Simulation summary

Formula	Theory	Remark	Mean m$_n$* [m_e]
non-crystalline Sn-Zn oxide with Sn and Zn in a 2:1 molar ratio	HSE06	a learned potential made the glass; not checked against measurements	0.243